We ran r²SCAN+rVV10 on a neutral Bi-on-S antisite (Bi$_{\mathrm{S}}$) in demicheleite-(I) (bismuth thioiodide) (24-atom cell) and found that its net spin magnetization integrated over the cell is 1 Bohr magnetons and its highest spin magnetic moment among all atomic sites is 0.250 Bohr magnetons.

When a two-dimensional (2D) nanosheet of S$_{5}$SeW$_{3}$ [Cm] (2 layers) is calculated with r²SCAN+D3(BJ), the electron band mass is 0.31 mₑ.

When MgZnGe2O6 [C2/c] is calculated with PBE+D3(BJ) (remark: doubtful: it includes the strain energy of another functional's geometry), the formation enthalpy is -1.87 eV per atom.

When a two-dimensional (2D) nanosheet of Se$_{8}$Sn$_{3}$Zr [P$\bar{3}$m1] (1 layer) is calculated with PBE+D3(BJ), the electron affinity χ is 5.70 eV.